Simulation summary

## Zn2SnO4 (P4122) with Ce on 12.5% of the Zn sites (3.1×10²¹ cm⁻³), periodic array of neutral dopants, site beside 4 O, at the undoped r2SCAN lattice, no spin-orbit coupling
LAK on r2SCAN geometries results
remark: not checked against measurements
mean energy of the minority-spin Ce f level in the conduction band (above the valence band edge): 5.93 eV
bottom of the minority-spin Ce f level in the conduction band (above the valence band edge): 5.28 eV
top of the minority-spin Ce f level in the conduction band (above the valence band edge): 7.43 eV
filling of the minority-spin Ce f level in the conduction band: 0.0 %
share on Ce of the minority-spin Ce f level in the conduction band: 76 %